DFT results

| Crystal | Space group | Case | Functional | Remark | Calculated band gap [eV] |
|---|---|---|---|---|---|
| CaSc2O4 (calcium scandate) | Pnma | under uniaxial strain of +3% in the [010] direction | PBE0 | - | 5.95 |
| AuPSe2 | Pm | - | vdW-DF3-opt2 | - | 0.00 |
| In2Ga3P4Sb | Cm | under uniaxial strain of -1.2% in the [010] direction | DFT-LDA | - | 0.50 |
| Co7NiGe4 | C2/m | - | HSE06 hybrid DFT | doubtful: the cell isn't fully relaxed | 0.00 |
| ordered Al0.625Ga0.375N | C222 | under uniaxial strain of -1.5% in the [100] direction | HSE06 hybrid DFT | - | 3.70 |
| Ba3SrRh2O8 | P-3m1 | - | MS-PBEl | - | 0.32 |
| C8H6Te2 | P2_1/c | at 1.5 GPa | r2SCAN+D3(BJ) | - | 1.81 |
| Co2InAg3Al4 | Amm2 | - | r2SCAN+rVV10 | - | 0.00 |
| NpSi3 | P4/mmm | - | PBEsol+D3(BJ) | - | 0.00 |
| Ca3Ag2Sn2As4 | P-3m1 | at the lattice parameters of Ca3Ag2Sn2P4 | r2SCAN+rVV10 | - | 0.00 |
| Mg3S2Te | P6_3mc | - | HSE06 hybrid DFT | - | 2.35 |
| Cs3KRb2S6 | Imm2 | - | r2SCAN meta-GGA | - | 2.09 |